When 700 °C-grown Ge with 10^20.05/cm³ Ga doping and 10^20/cm³ Sn co-doping is calculated with HSE (25% exact exchange in Si, 33% in Ge), the EA − EV is 0.00983 eV.
We ran VASP (PBEsol with hybrid band edges) on GaN, doped with 10^15.8 cm⁻³ Mg, grown at 1250 °C with anion share 0.9 and 10^0 bar of hydrogen (remark: hydrogen from H2 or its compound with the anion, whichever gives it the lower chemical potential) and found that its EA − EV is 0.529 eV.